| formula | space group | case | functional | remark | migration energy for three-dimensional diffusion [eV] | highest saddle-point energy for solute jumps, relative to the most stable solute–vacancy pair [eV] |
|---|---|---|---|---|---|---|
| Al3Sc | Pm-3m | Rh migration by the vacancy mechanism, on Al's site, paired with a vacancy of Al | DFT-r2SCAN | not checked against measurements; activation energies built on it missed their lab check | 1.63 | 1.63 |